## the gas-phase dissociative ionization e⁻ + ScCl3 → ScCl2⁺ + Cl + 2 e⁻
ωB97M-V//ωB97X-D3(BJ) results
remark: not checked against measurements
thermochemical threshold energy at 0 K: 12.27 eV

## Ru(0001), with a full layer of H in fcc hollows, C atom (in C11H24N3Zr, which has no bond to the surface; bonded to H, 2 C and Zr; one of 5 alike) of reacted ZrCp(NMe2)3 (turned into C11H24N3Zr (with H from the slab, with no bond to the surface)), coverage 0.99 per nm²
r²SCAN ΔSCF on r²SCAN+rVV10 geometries results
remark: not checked against measurements; other products may be lower; the hole is probably overscreened in this small cell; a charge-transfer final state, so the main line may lie higher
core-level C 1s binding-energy shift (relative to C bonded to H, 2 C and Zr in gaseous ZrCp(NMe2)3, after adding the adsorbate-free surface's work function): 0.83 eV
final-state (screening) part of the C 1s shift (relative to C bonded to H, 2 C and Zr in gaseous ZrCp(NMe2)3, after adding the adsorbate-free surface's work function): -1.48 eV